Sr4ZnCdP2As2 [Pm]
functional: HSE06
mean distance from Zn to its 3 nearest neighbours: 2.474 Å
mean distance from Cd to its 3 nearest neighbours: 2.602 Å